First-principles data

At the r2SCAN+D3(BJ) level, a (010) slab of ordered In₀.₅Ga₀.₅As [Cm, #8] (d_slab = 10.4 Å) shows an electron affinity of 4.1 eV.